* KAuCl2 (C2/m), (100) surface, 8.1 Å film: DFT (LDA) electron affinity 3.08 eV
* Pb4CdS3Se2 (R3m), (11-20) surface plane, slab thickness = 4.2 Å: DFT-r2SCAN electron affinity 2.96 eV
* ordered Zr0.5Ti0.5Si0.5Ge0.5 (Pm): DFT (LDA) (remark: doubtful: it includes the strain energy of another functional's geometry) formation energy -0.80 eV per atom
* ordered Sn0.5Ge0.5Se0.125Te0.875 (P1), neutral Sn antisite on the Te site (SnTe) (site 6 of 7), periodic cell with 32 atoms: DFT-HSE06 theoretical widest gap near the Fermi level 0.232 eV, theoretical gap between filled and empty levels 0.000 eV
* Zn2GaNO2 (Cmc2_1): HISS mean electron effective mass 0.26 electron masses
* Y4CSn2 (I4/mmm), neutral Y vacancy (VY) (10-fold site), 35-atom supercell, elemental reference states: DFT-HSE06 (remark: doubtful: it includes the strain energy of another functional's geometry) formation energy 4.11 eV
* Mg2SeTe (I-42d): DFT-r2SCAN theoretical band gap 3.01 eV
* La2RhNiB2N2 (P-4m2), neutral N vacancy (VN), 32-atom supercell, elemental reference states: DFT-HSE06 (remark: doubtful: it includes the strain energy of another functional's geometry) formation energy 3.07 eV
* Ca2CuO2Cl2 (I4/mmm): r2SCAN+D3(BJ) density of states within about 0.2 eV of the Fermi level 0.119 states/eV per atom
* Au7Ag5 (C2/m): EAM (force field) shear modulus (Hill average) 33.31 GPa, Young's modulus (Hill average) 92.73 GPa, Poisson's ratio (Hill average) 0.392, longitudinal speed of sound in a polycrystal 3.443 km/s, transverse speed of sound in a polycrystal 1.450 km/s, elastic Debye temperature 190.8 K
* B2 YIn (Pm-3m), neutral In vacancy (VIn), 32-site supercell, μ_Y at the Y-rich limit: MACE-MPA-0 (machine-learned potential) formation energy 0.53 eV
* ordered Ga0.2Al0.8P0.4Sb0.6 (Cm), (010) surface plane, slab thickness = 4.2 Å: DFT-PBEsol ionization potential 5.30 eV
* CaBe2Ge2-type SrPd2Sb2, (100) surface plane, slab thickness = 13.9 Å: DFT-PBEsol surface energy 0.77 J/m²
* laitakarite (Bi4Se2S): vdW-DF2 density of states within about 0.4 eV of the Fermi level 0.156 states/eV per atom
* TaVFe (Imma): DFT-HSE06 density of states within about 0.4 eV of the Fermi level 0.575 states/eV per atom, shear modulus (Hill average) 78.45 GPa, Young's modulus (Hill average) 213.4 GPa, Poisson's ratio (Hill average) 0.360, longitudinal speed of sound in a polycrystal 5.516 km/s, transverse speed of sound in a polycrystal 2.579 km/s
* Rb6Te5Se (P31m): SevenNet-0+D3(BJ) (machine-learned potential) (remark: doubtful: it relaxed to a cell whose proportions differ from the given one's by over 8%) formation energy -0.89 eV per atom
* ordered Mg0.2Cd0.8Se0.4Te0.6 (Cm), (010) surface plane, slab thickness = 4.5 Å: PBEsol+D3(BJ) ionization potential 5.61 eV
* BiInSe3 (Pnma): DFT-r2SCAN mean electron effective mass 0.40 electron masses
* ScZr3Pd12 (P4/mmm), neutral Zr vacancy (site 2 of 2), 32-atom cell: DFT-r2SCAN mean outward shift of the defect site's first shell of neighbours -0.028 Å, largest shift of a host atom 0.177 Å
* Ca2FeN2 (C2/m), (001) surface plane, slab thickness = 5.6 Å: DFT-HSE06 (remark: not the ground state) density of states within about 0.2 eV of the Fermi level 0.159 states/eV per atom, spin polarisation near the Fermi level 39.62 %, largest spin moment on one atom 2.494 μB
* Ta23TiAl6C18 (P31m): r2SCAN+SOC density of states within about 0.4 eV of the Fermi level 0.295 states/eV per atom
* Mg2AgPd3Zn2 (Fmmm): DFT-HSE06 (remark: doubtful: it relaxed to a cell whose proportions differ from the given one's by over 8%) theoretical band gap 0.00 eV
* Ta2Co3Si (P6_3/mmc): DFT-r2SCAN lattice constant a 4.803 Å, lattice constant c 7.501 Å, density 12.56 g/cm³, mean distance to the nearest neighbour 2.462 Å, shortest distance between two atoms 2.345 Å
* ordered Cs2CaCl2I1.5Br0.5 (Amm2): PET-OMAD-S (machine-learned potential) volume 38.6 Å³ per atom
* ordered PbS0.2Se0.6Te0.2 (Cm), neutral Pb antisite on the Se site (PbSe) (site 3 of 3), 30-atom supercell, elemental reference states: DFT-HSE06 (remark: doubtful: it includes the strain energy of another functional's geometry) formation energy 3.17 eV
* Ti3TaRu3Co (P4mm), neutral Co antisite on the Ru site (CoRu) (next to 1 Co, 5 Ru and 8 Ti), 32-atom supercell, elemental reference states: DFT-r2SCAN formation energy 0.97 eV
* TiNb6Ga (Amm2), Zr substitutional on Ti (ZrTi), on 1 of 4 sublattice sites: DFT-HSE06 density of states within about 0.4 eV of the Fermi level 0.815 states/eV per atom
* ordered PdTe0.5SeS0.5 (P2_1), (100) surface plane, slab thickness = 18.3 Å: rev-vdW-DF2 (remark: doubtful: it includes the strain energy of another functional's geometry) surface energy 0.63 J/m²
* Pt2ZnGe2 (P-3m1), (10-10) surface plane, slab thickness = 11.2 Å: HISS (remark: doubtful: it includes the strain energy of another functional's geometry) surface energy 1.23 J/m²
* CoSn2 (I4/mcm), Pt substitutional on Co (PtCo), on 1 of 8 sublattice sites: DFT-HSE06 substitution energy -1.64 eV
* CsCl-type FeSi, Ag substitutional on Fe (AgFe), Ag doping level: 6.25%: HISS (remark: doubtful) density of states within about 0.4 eV of the Fermi level 0.157 states/eV per atom
* Ag2HgGeSTe3 (Cm), As substituting for S, 1 in 4: DFT-r2SCAN theoretical gap between filled and empty levels 0.000 eV